DFT results

| Formula | System | Theory | Remark | Tilt of the tails from the surface normal [degrees] |
|---|---|---|---|---|
| bare Ni(111) surface | ordered monolayer of the thiol C10H5F17S (R-SH → RS* + ½ H2, R = 1H,1H,2H,2H-perfluorodecyl), Γ = 2.75 molecules nm⁻², 1/cell | rev-vdW-DF2 | this kind of calculation missed its lab check; such tilts were far too large | 47 |
| clean wurtzite ZnO(10-10) | ordered monolayer of the amine C10H6F17N (R-NH2 → RNH2*, R = 1H,1H,2H,2H-perfluorodecyl), Γ = 2.98 molecules nm⁻², 1/cell | rev-vdW-DF2 | this kind of calculation missed its lab check; such tilts were far too large | 43 |
| bare Pt(111) surface | ordered monolayer of the carboxylic acid C12H25NO2 (R-COOH → RCOO* + ½ H2, R = 11-aminoundecyl), Γ = 5 molecules nm⁻², 1/cell | rev-vdW-DF2 | this kind of calculation missed its lab check; such tilts were far too large | 32 |
| bare GaN(10-10) | ordered monolayer of the thiol C11H24OS (R-SH → RS* + H*, R = 11-hydroxyundecyl, H* on a surface anion), 3.04 molecules per nm², 1 per cell | rev-vdW-DF2 | this kind of calculation missed its lab check; such tilts were far too large | 58 |